{"compound": "cubic FeMoTa2", "space_group": "Fm-3m", "system": "(110) facet, 4.4 Å film", "method": "LDA", "mean density of states in a window of roughly ±0.2 eV centred on E_F [states/eV per atom]": 1.060}